Computed values

Compound	System	Functional	Remark	Result
Ge(100)-(2×1) with every dimer capped by one OH and one H, the OH groups aligned on one side of the row	N atom (in C6H18N3Zr; bonded to 2 C and Zr; one of 3 alike) of the adsorbed product of the step O-H* + Zr(NMe2)4 → O-Zr(NMe2)3* + HNMe2, areal coverage of 0.78 per square nanometer	HSE06 ΔSCF on r2SCAN+rVV10 geometries	its lab check passed, but had no case like this; the product may have lower forms	core-level N 1s binding energy (from the vacuum level of the adsorbate-free surface, calibrated to one measured line) 402.61 eV
amorphous HfO2 with 6.7 OH per nm²	N atom (bonded to 2 C and Mo; one of 2 alike) of intact adsorbed Mo(NMe2)4, coverage 0.84 per nm²	HSE06 ΔSCF on r2SCAN+rVV10 geometries	its lab check passed, but had no case like this; one small patch, and a learned potential made the glass; a lower magnetic state wasn't used; at best metastable, as a reacted form is lower	core-level N 1s binding energy (from the vacuum level of the adsorbate-free surface, calibrated to one measured line) 402.55 eV
dried amorphous SiO2 substrate with exposed, strained silicon sites and 1.4 × 10¹⁴ free OH groups per cm²	N atom (bonded to 2 C and Si; one of 2 alike) of intact adsorbed SiH(NMe2)3, areal coverage of 0.69 per square nanometer	PBEsol ΔSCF on r2SCAN+rVV10 geometries	its lab check passed, but had no case like this; one small patch, and a learned potential made the glass; the surface is metastable, as it has a lower form; at best metastable, as a reacted form is lower	core-level N 1s binding energy (from the vacuum level of the adsorbate-free surface, calibrated to one measured line) 404.81 eV
clean, distorted cubic TaN(100) surface	surface N atom (bonded to 4 Ta, and to Ga of the adsorbate; 0.2 Å above the adsorbate-free surface's top heavy atom) beside intact adsorbed GaEt3, areal coverage of 0.65 per square nanometer	r2SCAN ΔSCF on r2SCAN+rVV10 geometries	its lab check passed, but had no case like this; the thin slab distorts; the surface is metastable, as it has a lower form; the slab is probably too thin, so it may be 0.4 eV off	core-level N 1s binding energy (from the Fermi level, calibrated to one measured line) 397.78 eV; core-level N 1s binding-energy shift (relative to the substrate's own line) -0.65 eV; initial-state part of the N 1s shift (relative to the substrate's own line) -0.71 eV; final-state (screening) part of the N 1s shift (relative to the substrate's own line) 0.06 eV
bare anatase TiO2(101)	N atom (bonded to 2 N, and to Ti of the surface) of intact adsorbed benzotriazole, coverage 0.86 per nm²	HSE06 ΔSCF on r2SCAN+rVV10 geometries	its lab check passed, but had no case like this	core-level N 1s binding energy (from the vacuum level of the adsorbate-free surface, calibrated to one measured line) 406.39 eV
Si(100)-(2×1) with every dimer capped by one OH and one H, the OH groups aligned on one side of the row	N atom (in a molecule with no bond to the surface; bonded to 2 C) of intact adsorbed 1,2,4-triazole, areal coverage of 0.85 per square nanometer	HSE06 ΔSCF on r2SCAN+rVV10 geometries	the surface is metastable, as it has a lower form	core-level N 1s binding energy (from the vacuum level of the adsorbate-free surface, calibrated to one measured line) 403.82 eV
bare, unpassivated (110) GaAs	N atom (bonded to 2 C and Si, and to Ga of the surface) of intact adsorbed SiH(NMe2)3, areal coverage of 0.74 per square nanometer	HSE06 ΔSCF on r2SCAN+rVV10 geometries	its lab check passed, but had no case like this	core-level N 1s binding energy (from the vacuum level of the adsorbate-free surface, calibrated to one measured line) 404.42 eV
nitrided SiO2 on the polar faces of 4H-SiC	N atom (bonded to 3 Si at 1.77 to 1.82 Å; 2.9 Å from the defect's centre; 0.9 Å into the 4H-SiC from the interface at the C face (000-1) of 4H-SiC) at interstitial H (charge -1; 0.2 Å into the amorphous SiO2 from the interface at the C face (000-1) of 4H-SiC) in a stack	HSE06 ΔSCF	atoms' shifts narrowly missed their lab check; one small model of the interface; atoms move off their sites	core-level N 1s binding energy (from the valence band maximum of 4H-SiC, calibrated to one measured line) 395.91 eV
bare (0001) β-Si3N4	surface N atom (bonded to 2 Si, and to Si of the adsorbate; 0.2 Å below the adsorbate-free surface's top heavy atom) beside the adsorbed product of the step SiCl3* → SiCl2* + Cl* (earlier: Si2Cl6 dissociates at its bond to SiCl3; SiCl3 = trichlorosilyl), areal coverage of 0.67 per square nanometer	r2SCAN ΔSCF on r2SCAN+rVV10 geometries	its lab check passed, but had no case like this; the surface is metastable, as it has a lower form; the product may have lower forms	core-level N 1s binding energy (from the vacuum level of the adsorbate-free surface, calibrated to one measured line) 403.52 eV; core-level N 1s binding-energy shift (relative to the substrate's own line) 0.88 eV; initial-state part of the N 1s shift (relative to the substrate's own line) 1.24 eV; final-state (screening) part of the N 1s shift (relative to the substrate's own line) -0.36 eV
adsorbate-free Ni (111) facet	N atom (in C6H18N3Ti; bonded to 2 C and Ti, and to Ni of the surface) of the adsorbed product of the step Ti(NMe2)4 → Ti(NMe2)3* + NMe2*, areal coverage of 1.20 per square nanometer	PBEsol ΔSCF on r2SCAN+rVV10 geometries	its lab check passed, but had no case like this; the product may have lower forms	core-level N 1s binding energy (from the Fermi level, calibrated to one measured line) 398.47 eV
bare, unpassivated (100) TiN	surface N atom (bonded to 5 Ti, and to Al of the adsorbate; 0.2 Å above the adsorbate-free surface's top heavy atom; one of 2 alike) beside the adsorbed product of the step AlMe2(OiPr) → AlMe(OiPr)* + Me*, areal coverage of 0.86 per square nanometer	PBEsol ΔSCF on r2SCAN+rVV10 geometries	its lab check passed, but had no case like this; the program warned about the relaxation's electronic state; the product may have lower forms	core-level N 1s binding energy (from the Fermi level, calibrated to one measured line) 397.18 eV; core-level N 1s binding-energy shift (relative to the substrate's own line) -0.26 eV
orthorhombic Hf0.5Zr0.5O2 between TiN(111) electrodes with 5.6 more O per nm²	N atom (bonded to 6 Ti at 2.05 to 2.11 Å; 3.0 Å from the defect's centre; 1.1 Å into the electrode from the electrode's outer plane that the polarization points towards) at F on N's site (1.0 Å into the electrode from the electrode's outer plane that the polarization points towards) in a stack	r2SCAN ΔSCF	atoms' shifts narrowly missed their lab check; one small model of the interface; the oxide has a head-to-head domain wall	core-level N 1s binding energy (from the Fermi level, calibrated to one measured line) 397.85 eV; core-level N 1s binding-energy shift (relative to the mean line inside the electrode without the defect) 0.87 eV
AlN(0001), with three F for every four top Al atoms	N atom (bonded to 2 C and Hf; one of 2 alike) of intact adsorbed Hf(NMe2)4, coverage 1.00 per nm²	r2SCAN ΔSCF on r2SCAN+rVV10 geometries	its lab check passed, but had no case like this; the slab has an unscreened polarization field; partly dissociated, with a bond stretched by over 18%; the slab's own field lowers the top's lines by roughly 0.55 eV against the substrate's; a bond of the surface opens	core-level N 1s binding energy (from the vacuum level of the adsorbate-free surface, calibrated to one measured line) 403.45 eV; core-level N 1s binding-energy shift (relative to the substrate's own line) 0.12 eV; initial-state part of the N 1s shift (relative to the substrate's own line) -0.33 eV
monoclinic HfO2(010) between TiN(001) electrodes with 7.5 more O per nm²	N atom (bonded to 5 Ti at 2.01 to 2.20 Å; 2.9 Å from the defect's centre; 2.5 Å into the electrode from the electrode's outer plane) at interstitial O (2.4 Å into the electrode from the electrode's outer plane) in a stack	LAK ΔSCF on r2SCAN geometries	atoms' shifts narrowly missed their lab check; one small model of the interface; includes a wider rearrangement of the stack	core-level N 1s binding energy (from the Fermi level, calibrated to one measured line) 396.26 eV; core-level N 1s binding-energy shift (relative to the mean line inside the electrode without the defect) -0.73 eV
adsorbate-free Ir (111) facet	N atom (bonded to 2 C and Zr, and to Ir of the surface; one of 2 alike) of intact adsorbed Zr(NEtMe)4, areal coverage of 0.63 per square nanometer	PBEsol ΔSCF on r2SCAN+rVV10 geometries	its lab check passed, but had no case like this	core-level N 1s binding energy (from the Fermi level, calibrated to one measured line) 398.04 eV
surface-hydroxylated m-ZrO2(-111) (4.5 OH_br/nm²)	N atom (bonded to 2 C and Si) of intact adsorbed SiH(NMe2)3, areal coverage of 0.75 per square nanometer	r2SCAN ΔSCF on r2SCAN+rVV10 geometries	its lab check passed, but had no case like this; a bond of the surface opens	core-level N 1s binding energy (from the vacuum level of the adsorbate-free surface, calibrated to one measured line) 403.83 eV
uncovered (100) face of Si0.5Ge0.5, reconstructed into asymmetric dimers with primitive (2×2) periodicity	N atom (bonded to 3 H, and to Si of the surface) of intact adsorbed NH3, areal coverage of 0.82 per square nanometer	r2SCAN ΔSCF on r2SCAN+rVV10 geometries	one random arrangement of the alloy	core-level N 1s binding energy (from the vacuum level of the adsorbate-free surface, calibrated to one measured line) 406.75 eV
bilayer of a-Al2O3 on top of a-InGaZnO4	added N atom (bonded to 1 O at 1.48 Å, 1 Ga at 1.85 Å, 1 Al at 1.89 Å and 1 In at 2.24 Å; 0.4 Å into the amorphous InGaZnO4 from the interface) at an O vacancy with 2 N in place of 2 O beside it (charge +2; 0.8 Å into the amorphous InGaZnO4 from the interface) in a stack	PBEsol ΔSCF on HSE06 geometries	atoms' shifts narrowly missed their lab check; one small model of the interface; includes a wider rearrangement of the stack	core-level N 1s binding energy (from the valence band maximum of amorphous InGaZnO4, calibrated to one measured line) 397.22 eV
pristine NiSi(010) in the Pnma setting with b as the smallest lattice parameter	N atom (bonded to H, C and Si, and to Si of the surface) of intact adsorbed SiH2(NHtBu)2, areal coverage of 0.44 per square nanometer	RPBE ΔSCF on r2SCAN+rVV10 geometries	its lab check passed, but had no case like this; the thin slab distorts; the surface is metastable, as it has a lower form	core-level N 1s binding energy (from the Fermi level, calibrated to one measured line) 399.41 eV
a-Al2O3 with OH coverage of 7.2 nm⁻²	N atom (bonded to 2 C and Si, and to Al of the surface) of intact adsorbed SiH2(NEt2)2, areal coverage of 0.45 per square nanometer	PBEsol ΔSCF on r2SCAN+rVV10 geometries	its lab check passed, but had no case like this; one small patch, and a learned potential made the glass; the surface is metastable, as it has a lower form	core-level N 1s binding energy (from the vacuum level of the adsorbate-free surface, calibrated to one measured line) 404.51 eV
Ru(0001)-p(2×2)-O (θ = 1/4, hcp sites)	N atom (bonded to H and 2 C, and to Ru of the surface) of intact adsorbed HNEtMe, areal coverage of 0.99 per square nanometer	r2SCAN ΔSCF on r2SCAN+rVV10 geometries	its lab check passed, but had no case like this	core-level N 1s binding energy (from the Fermi level, calibrated to one measured line) 399.59 eV
La2O3(0001) (hexagonal, hydroxylated, 10.0 OH/nm²)	N atom (in C6H19N3OTa; bonded to 2 C and Ta) of the adsorbed product of the step O-Ta(NMe2)4* + H2O → O-Ta(NMe2)3(OH)* + HNMe2 (earlier: Ta(NMe2)5 binds at O-H and loses NMe2 as HNMe2), areal coverage of 0.83 per square nanometer	HSE06 ΔSCF on r2SCAN+rVV10 geometries	its lab check passed, but had no case like this; one of several forms of this termination; the surface is metastable, as it has a lower form; the product may have lower forms; a little less sure, as it converged slowly	core-level N 1s binding energy (from the vacuum level of the adsorbate-free surface, calibrated to one measured line) 400.91 eV
adsorbate-free Cu (111) facet	N atom (in NH2; bonded to 2 H, and to 2 Cu of the surface) of the adsorbed product of the step NH3 → NH2* + H* (NH3 dissociates at a bond to H), areal coverage of 1.14 per square nanometer	r2SCAN ΔSCF on r2SCAN+rVV10 geometries	the product may have lower forms	core-level N 1s binding energy (from the Fermi level, calibrated to one measured line) 397.51 eV
adsorbate-free Co (0001) facet	N atom (in NH2; bonded to 2 H, and to 2 Co of the surface) of the adsorbed product of the step NH3 → NH2* + H* (NH3 dissociates at a bond to H), areal coverage of 1.19 per square nanometer	PBEsol ΔSCF on r2SCAN+rVV10 geometries	the product may have lower forms	core-level N 1s binding energy (from the Fermi level, calibrated to one measured line) 397.82 eV